First-principles data

Within HSE, interstitial F in B-Ta2O5 (C2/c) (remark: the guest may have taken a host atom's site) is found to have a d_min(F–Ta), q = +3 of 1.96 Å, a d_min(F–Ta), q = +2 of 1.95 Å and a d_min(F–Ta), q = +1 of 1.97 Å. Within HSE, the F interstitial (F_i) in orthorhombic tantalum(V) nitride (remark: the guest may have taken a host atom's site) is found to have a d_min(F–Ta), q = +3 of 2.15 Å and a d_min(F–Ta), q = +1 of 2.15 Å.